Simulation summary

compound, symmetry, system, method, remark, result, lab value
orthorhombic platinum silicide (001) surface, Pnma, 5.9 Å film, PET-MAD-S 1.6 (machine-learned potential), -, specific surface energy 1.53 J m-2, -
ordered Sn₀.₅Ge₀.₂₅Si₀.₂₅, P3m1, -, r2SCAN+SOC, -, average DOS within approximately ±0.4 eV of the Fermi level 0.107 states/eV per atom, -
NaAgO, F-43m, "(110) surface, 8.1 Å film", PBE+D3(BJ), -, ionisation energy 3.50 eV, -
AlInO₃, R3c, -, GGA-PBE, -, E_form -2.18 eV per atom, -
fergusonite yttrium niobate (010) surface, -, 5.5 Å film, r²SCAN, -, nearest-neighbor distance averaged over all atoms 1.908 Å; extent of the slab's atomic coordinates along the surface normal 4.635 Å; minimum interatomic distance 1.839 Å, -
PbTiCl₆, R3, "2D sheet, 2 layers", rev-vdW-DF2, "doubtful: the cells may differ in a second way, such as a distortion that only some of them made, so their differences needn't come from the stated change", EA 5.89 eV, -
cinnabar-type mercuric oxide, -, "Oᵢ⁰ defect, under -0.75% of biaxial strain in the (0001) plane, 24-atom cell, Hg-rich", PET-OMAD-S (machine-learned potential), doubtful: it includes the strain energy of another functional's geometry, E_f 1.81 eV, -
dicesium trisulfide, Cmc2₁, "As_{S} defect (7-fold site), 16.7% As", PBEsol0, doubtful, calculated width of the largest electronic gap close to E_F 2.003 eV, -
GaAl₂AsSb₂ (112̄0) surface, P3m1, 6.4 Å film, LAK, -, ionisation energy 5.14 eV, -
GeSb₂Se₂Te₂, R3m, "Vac_{Sb}⁰ defect (next to 6 Se), 28-atom cell", rev-vdW-DF2, -, average displacement of first-nearest-neighbor atoms away from the defect site 0.047 Å; maximum host-atom displacement Δr_max 0.359 Å, -
CaAu₂Cd, Fm3̄m, -, WC, -, average DOS within approximately ±0.4 eV of the Fermi level 0.367 states/eV per atom, -
In₂TaSbO₈, Cm, -, SevenNet-0+D3(BJ) (machine-learned potential), -, volume 13.0 A^3/atom, -
B1 cesium fluoride (110) surface, -, 4.3 Å film, GGA-PBEsol, -, ionisation energy 5.34 eV, -
Si₃CGe₂ (100) surface, Imm2, 3.6 Å film, GGA-PBEsol, -, calculated lowest direct bandgap 1.314 eV, -
La₃Y, P6₃/mmc, "Lu_{Y} defect, 1 in 6", WC, doubtful: it includes the strain energy of another functional's geometry, substitution energy 0.05 eV, -
rock-salt indium nitride, Fm3̄m, "C_{N} defect, 1 in 16", GGA-PBEsol, -, lattice constant a 4.649 Å; average distance from the dopant site to its 6 nearest neighbors 2.320 Å; relative change in volume per atom 0.577 %, -
MoReS₂Se₂, Cm, "2D sheet, 2 layers", r²SCAN, doubtful, electron work function 4.66 eV, -
D019 MoCo₃ (0001) surface, -, 4.1 Å film, r²SCAN, doubtful, average DOS within approximately ±0.2 eV of the Fermi level 0.903 states/eV per atom; spin polarization near the Fermi level -28.11 %; maximum spin magnetic moment on a single atom 1.335 μB, -
Pb₂Si₃C₅ (100) surface, C2, 15.0 Å film, HSE06@PBE, -, calculated lowest direct bandgap 1.497 eV, -
In2AlGaSSe3, P3m1, "Ge substituting for Al, 1 in 4", RPBE+D3, doubtful: it includes the strain energy of another functional's geometry, substitution energy 1.58 eV, -
K₂Na₅AgSe₄, Cm, -, GGA-PBE, -, volume 27.4 A^3/atom, -
scheelite-type zirconium germanate (001) surface, -, 10.7 Å film, PBE0@PBE, -, EA 2.88 eV, -
GaInO3, R-3, "(0001) surface, 18.8 Å film", LDA, -, EA 4.85 eV, -
bcc gold (110) surface, -, 9.3 Å film, MACE-MPA-0 (machine-learned potential), -, specific surface energy 0.73 J m-2, "Au (fcc, Fm-3m): mean surface energy = 1.4 J/m² (solid surface tension)"